DFT results

Ge1 S2 Se6 Zr3 [P1] | r²SCAN+D3(BJ) (remark: doubtful: it includes the strain energy of another functional's geometry) | energy relative to the composition-weighted average of Zr2SSe3 and Ge2SSe3 in their P-1 forms 63.02 meV per atom